Calculated properties

| compound | space group | case | method | mean outward NN displacement Δr around the defect [Å] | maximum host-atom displacement Δr$_{max}$ [Å] |
|---|---|---|---|---|---|
| Sc$_3$In$_5$ | Cmmm, orthorhombic | neutral vacancy on the indium sublattice ($\mathrm{V_{In}}$) (site 2 of 3), 32-atom cell | r²SCAN | -0.036 | 0.227 |
| K$_2$YSbS$_4$ | P2/m, monoclinic | neutral vacancy on the potassium sublattice ($\mathrm{V_{K}}$) (site 1 of 2), 32-atom cell | r²SCAN | 0.072 | 0.090 |
| Sr$_2$Pt$_4$NiSi$_3$ | P$\bar{4}$m2, tetragonal | neutral vacancy on the silicon sublattice ($\mathrm{V_{Si}}$) (4-fold site), 30-atom cell | r²SCAN | 0.181 | 0.185 |
| Mg$_3$CdSe$_4$ | P$\bar{4}$3m, cubic | neutral vacancy on the selenium sublattice ($\mathrm{V_{Se}}$), 32-atom cell | r²SCAN | -0.270 | 0.926 |
| Zr$_3$IrRhNiAl$_3$ | P3, trigonal | neutral aluminum-on-zirconium antisite ($\mathrm{Al_{Zr}}$), 27-atom cell | r²SCAN | -0.065 | 0.189 |
| Fe$_3$S$_8$ | R$\bar{3}$, rhombohedral | neutral vacancy on the sulfur sublattice ($\mathrm{V_{S}}$) (3-fold site), 33-atom cell | PBEsol | 0.007 | 0.389 |
| Y$_2$FeC$_4$ | Ibam, orthorhombic | neutral iron-on-yttrium antisite ($\mathrm{Fe_{Y}}$), 28-atom cell | PBEsol | -0.054 | 0.212 |
| Ga6Al2N7P | P3m1 | neutral P-on-N antisite (site 5 of 7), 48-atom cell | r²SCAN | 0.303 | 0.353 |
| NbWMo$_2$Si$_8$ | I4/mmm, tetragonal | neutral vacancy on the silicon sublattice ($\mathrm{V_{Si}}$) (next to 1 Mo, 2 Nb, 5 Si and 2 W), 24-atom cell | r²SCAN | -0.001 | 0.106 |
| CoSmSi$_3$ | Fmm2, No. 42 | neutral Co-on-Sm antisite, calculated in a cell of 30 atoms | PBEsol | -0.015 | 0.185 |
| MgRh$_2$Zn$_3$Si$_2$ | P3m1, trigonal | neutral vacancy on the zinc sublattice ($\mathrm{V_{Zn}}$) (next to 4 Rh, 3 Si and 4 Zn), 32-atom cell | r²SCAN | -0.080 | 0.255 |
| SnTe | P$\bar{3}$m1, trigonal | neutral vacancy on the tin sublattice ($\mathrm{V_{Sn}}$), 36-atom cell | r²SCAN | 0.090 | 0.356 |
| CoCuIn$_2$ | P4/mmm, tetragonal | neutral indium-on-cobalt antisite ($\mathrm{In_{Co}}$), 32-atom cell | r²SCAN | 0.174 | 0.264 |
| Be$_2$CdHgTe$_4$ | I$\bar{4}$, tetragonal | neutral vacancy on the mercury sublattice ($\mathrm{V_{Hg}}$), 40-atom cell | r²SCAN | -0.187 | 0.209 |
| Hg2Zn5Se2Te5 | P1 | neutral Te-on-Se antisite (next to 4 Zn), 28-atom cell | r²SCAN | 0.133 | 0.156 |
| Ca$_4$AuAgN$_2$ | Pm, monoclinic | neutral vacancy on the calcium sublattice ($\mathrm{V_{Ca}}$) (site 1 of 4), 32-atom cell | r²SCAN | 0.226 | 0.396 |